tetragonal Ti2FePd9 (space group P4/mmm, no. 123) / r²SCAN / modulus of rigidity: 86 GPa / tensile modulus: 224 GPa
hexagonal Ta3Se4 (space group P63/m, no. 176) / r²SCAN / modulus of rigidity: 50 GPa / tensile modulus: 126 GPa
carlfriesite (CaTe3O8) / r²SCAN / modulus of rigidity: 46 GPa / tensile modulus: 112 GPa
orthorhombic Nb2B3 (space group Cmcm, no. 63) / r²SCAN / modulus of rigidity: 221 GPa / tensile modulus: 527 GPa
trigonal La6Ir2Cu (space group P-31m, no. 162) / PBEsol / modulus of rigidity: 10 GPa / tensile modulus: 28 GPa
orthorhombic ThFe2Co3 (space group Cmmm, no. 65) / r²SCAN / modulus of rigidity: 41 GPa / tensile modulus: 111 GPa
hexagonal Hf9W4Fe (space group P63/mmc, no. 194) / r²SCAN / modulus of rigidity: 55 GPa / tensile modulus: 147 GPa
monoclinic KTc3As2 (space group C2/m, no. 12) / r²SCAN / modulus of rigidity: 31 GPa / tensile modulus: 81 GPa